Simulation summary

When SnZnPSb [Cc, No. 9] is calculated with DFT (PBEsol), the mean nearest-neighbour (NN) distance of antimony for a coordination number of 4 is 2.718 angstrom.

When BiLa2SbO4Te2 [Amm2, No. 38] is calculated with DFT (PBEsol), the mean nearest-neighbour (NN) distance of antimony for a coordination number of 4 is 2.179 angstrom.